compound & space group & case & method & Bader charge of the Ar atom (defect charge 0) [e] \\
\hline
galena (PbS) & Fm-3m & interstitial Ar & r2SCAN+rVV10 & -0.09 \\